DFT results

G₀W₀@r²SCAN predicts that LaTlO3 (space group Pnma, #62) has a theoretical direct–fundamental quasiparticle gap difference (G₀W₀, electron–hole interaction neglected) of 0.00 eV.
G₀W₀@r²SCAN gives wakefieldite (VYO4) a theoretical direct–fundamental quasiparticle gap difference (G₀W₀, electron–hole interaction neglected) of 0.00 eV.